Task: estimate the r²SCAN result for Ta interstitial migration in 4H-SiC (path: the lowest for long-range travel within one plane, charge 0) (remark: a rival form or path lies close; the supercell may bias an open shell's anisotropy; not checked against measurements).
Answer: rate of change of the diffusion barrier with equibiaxial tensile strain in the (001) plane -114 meV/%, minimum strain derivative of the migration barrier over orientations, uniaxial stress along [100] (tensile strain positive) -78 meV/% and max. dE_m/dε over orientations (uniaxial stress ∥ [100], tensile ε > 0) -11 meV/%

Q: What does HSE give for Cu interstitial migration in HfZrO4 [Pc, No. 7] (an ordered alloy, path: the lowest for long-range travel along one line, charge +2) (remark: a rival form or path lies close; the supercell may bias an open shell's anisotropy; not checked against measurements)?
A: The rate of change of the diffusion barrier with equibiaxial tensile strain in the (001) plane is -36 meV/% and the strain coefficient of the migration energy under uniaxial tension along [100] is -18 meV/%.

Q: What does HSE give for Ag interstitial migration in polar orthorhombic HfO2 [Pca21, No. 29] (path: the lowest for long-range travel along one line, charge 0) (remark: a rival form or path lies close; the supercell may bias an open shell's anisotropy; not checked against measurements)?
A: The rate of change of the diffusion barrier with equibiaxial tensile strain in the (001) plane is -169 meV/% and the strain coefficient of the migration energy under uniaxial tension along [100] is -47 meV/%.

Q: What does r²SCAN give for Fe migration by the vacancy mechanism in wurtzite AlN [P63mc] (path: the lowest for long-range travel within one plane, on Al's site, paired with a vacancy of Al, charge -3) (remark: a rival form or path lies close; the supercell may bias an open shell's anisotropy; not checked against measurements)?
A: The rate of change of the diffusion barrier with equibiaxial tensile strain in the (001) plane is 161 meV/%, the minimum strain derivative of the migration barrier over orientations, uniaxial stress along [100] (tensile strain positive) is 8 meV/% and the max. dE_m/dε over orientations (uniaxial stress ∥ [100], tensile ε > 0) is 156 meV/%.

Q: What does r²SCAN give for Co migration by the interstitial mechanism in wurtzite GaN [P63mc] (path: the lowest for long-range travel within one plane, charge +2) (remark: the supercell may bias an open shell's anisotropy; not checked against measurements)?
A: The rate of change of the diffusion barrier with equibiaxial tensile strain in the (001) plane is -10 meV/%, the minimum strain derivative of the migration barrier over orientations, uniaxial stress along [100] (tensile strain positive) is -25 meV/% and the max. dE_m/dε over orientations (uniaxial stress ∥ [100], tensile ε > 0) is 40 meV/%.

Task: estimate the r²SCAN result for Hf interstitial migration in beta-Si3N4 [P63/m, No. 176] (path: the lowest for long-range travel along one line, charge +2) (remark: the supercell may bias an open shell's anisotropy; not checked against measurements).
Answer: rate of change of the diffusion barrier with equibiaxial tensile strain in the (001) plane -64 meV/%, minimum strain derivative of the migration barrier over orientations, uniaxial stress along [100] (tensile strain positive) -77 meV/% and max. dE_m/dε over orientations (uniaxial stress ∥ [100], tensile ε > 0) 28 meV/%

Q: What does r²SCAN give for Fe migration by the interstitial mechanism in beta-Ga2O3 [C2/m] (path: the lowest for long-range travel along one line, charge +3) (remark: a rival form or path lies close; the supercell may bias an open shell's anisotropy; not checked against measurements)?
A: The rate of change of the diffusion barrier with equibiaxial tensile strain in the (001) plane is -28 meV/% and the strain coefficient of the migration energy under uniaxial tension along [100] is 1 meV/%.